Simulation summary

Q: What does r²SCAN give for InAlP<sub>2</sub> (P-4m2) with a substitutional Sn concentration of 3.4×10²⁰/cm³ (3.12% of Al lattice sites) (ordered alloy, periodic dopants in charge state q = 0, undoped lattice parameters from r2SCAN, w/o SOC) (remark: not checked against measurements; its carriers are neither clearly free nor bound)?
A: The percentage contribution of tin to the conduction band minimum (CBM) is 1.6 % and the exchange splitting of the conduction band minimum (minority minus majority spin) is 0.006 eV.